GGA-PBEsol gives a (10-10) film of SnAs (about 10 Å thick, with Au for the outermost As) (remark: doubtful) an electronic density of states near the Fermi level (within about 0.2 eV) of 0.288 states/eV per atom.

DFT-LDA predicts that the (010) surface of Ca2FeReO6 [P21/c] (5.5 Å film) (remark: doubtful: it includes the strain energy of another functional's geometry) has a surface energy per unit area of 1.40 J/m^2.

HSE gives Hf1 S2 Sn1(11-20) surface [R-3m, No. 166] (film 13.9 angstroms in thickness) (remark: doubtful: it includes the strain energy of another functional's geometry) a surface energy per unit area of 0.67 J/m^2.

GGA-PBEsol gives Co3 Ir2 Rh1 [P3m1, No. 156] an isotropic aggregate V_S of 3.269 km s⁻¹ and a Debye temperature derived from elastic moduli of 467.2 K.

Experimentally, bulk Ag2S (P21/c) has a band gap of 1.06 eV. GGA-PBEsol predicts that a (100)-oriented surface of silver(I) sulfide (Ag2S) [P2_12_12_1, No. 19] (film 8.8 angstroms in thickness) has a calculated band gap E_g of 1.34 eV.

GGA-PBEsol gives Br6 Ir1 Na1 Rb2(11-20) surface [P-3m1, No. 164] (film 11.0 angstroms in thickness) an electron affinity (EA) of 3.76 eV.

MACE-MPA-0 (machine-learned potential) gives C4 Mo1 Si2 W1 [P3m1, No. 156] a cell volume per atom of 11.5 Å3/atom.

GGA-PBEsol gives a N atom occupying a H lattice site (N_H) (1-fold site) in Ca4 H12 Rh3 [Im-3m, No. 229] (site fraction 1/24) (remark: doubtful) a ΔE_sub of 0.69 eV.

r²SCAN predicts that S1 Sc2 Te1(11-20) surface [P6_3/mmc, No. 194] (film 9.5 angstroms in thickness) has a mean nearest-neighbour distance of 2.590 angstrom, a height difference between the highest and lowest nuclei in the film of 8.438 angstrom and a shortest interatomic contact of 2.462 angstrom.

r²SCAN predicts that CsNa2TaSe4 [I-42m] has a cell volume per atom of 33.3 Å3/atom.

r2SCAN+SOC predicts that Ir3 Si2(11-20) surface [P-3m1, No. 164] (film 4.0 angstroms in thickness) has an electronic density of states near the Fermi level (within about 0.2 eV) of 0.909 states/eV per atom.

PET-OMAD-S (machine-learned potential) predicts that Ca4ZnCdN4 [Cmmm] has a ΔE_f of -0.72 eV per atom.

HSE predicts that a Cd atom occupying an In lattice site (Cd_In) in In2 P2 Ra1 [P6_3/mmc, No. 194] (site fraction 1/12) has a calculated largest gap near E_F of 0.239 eV and a calculated HOMO-LUMO gap of 0.000 eV.

LC-ωPBE gives strontium orthogermanate (Sr2GeO4) [P2_1/c, No. 14] a calculated largest gap near E_F of 11.14 eV and a calculated HOMO-LUMO gap of 11.14 eV.

HISS gives Y substituting for Ta in AlB2-type TaB2 [P6/mmm] (4.17% Y) (remark: doubtful: the k-mesh, or the interpolation on it, may be too coarse) an electronic density of states near the Fermi level (within about 0.4 eV) of 0.239 states/eV per atom.

HSE predicts that Lu4Te3SO3 [C2] (remark: doubtful: it includes the strain energy of another functional's geometry) has a mixing energy relative to Lu4Te3S4 and Lu4Te3O4 in the C2/m structure of 54.91 meV per atom.

GGA-PBEsol gives MnFe6Pt2Ni [P4mm] (remark: doubtful) a ΔE_f of -0.02 eV per atom.

DFT-LDA predicts that SrPtGa3 [C2/c] has an electronic density of states near the Fermi level (within about 0.4 eV) of 0.352 states/eV per atom.

GGA-PBEsol gives an Au atom occupying a Ni lattice site (Au_Ni) (12-fold site) in Ni12 Zr1 [C2/m, No. 12] (site fraction 1/24) (remark: doubtful: it relaxed to a cell whose proportions differ from the given one's by over 8%) a ΔE_sub of 0.47 eV.

optB88-vdW predicts that CuPt2NiAl4 [Pmmm] has an electronic density of states near the Fermi level (within about 0.4 eV) of 0.304 states/eV per atom and a mixing energy relative to Pt3NiAl4 and Cu3NiAl4 in the P4/mmm structure of -16.77 meV per atom.

r2SCAN+D3(BJ)-ATM gives S2 Sn1 Sr1(100) surface [P2_1/m, No. 11] (film 8.4 angstroms in thickness) an E_vac − E_VBM of 4.56 eV.

PET-OMat-S (machine-learned potential) predicts that Sn14SiC [I-42m] has a ΔE_f of 0.23 eV per atom.

r2SCAN+D3(BJ)-ATM predicts that a neutral Rb vacancy (V_Rb) in rubidium tin trichloride (RbSnCl3) [R-3, No. 148] (supercell size: 30 atoms) has a calculated largest gap near E_F of 3.715 eV and a calculated HOMO-LUMO gap of 0.031 eV.

r2SCAN+rVV10 predicts that a Cl atom occupying a S lattice site (Cl_S) (site 3 of 4) in Pb1 S4 Sn3 [Pm, No. 6] (site fraction 1/16) has an a of 6.295 angstrom, a lattice constant b of 3.994 angstrom, a unit-cell parameter c of 8.354 angstrom, a mean dopant–neighbour distance over the 5 closest atoms of 3.052 angstrom and a relative variation of the volume per atom of 0.645 %.